Calculated properties

formula	symmetry	method	remark	result
tetragonal TiAl3(001)/chalcopyrite AgInTe2(110)	-	r2SCAN+rVV10	this method failed a lab check: work of separation	work of separation per unit area 1.63 J m-2
Ga4SbAs3	P-43m	r2SCAN+rVV10	-	heat of formation -0.4 eV/atom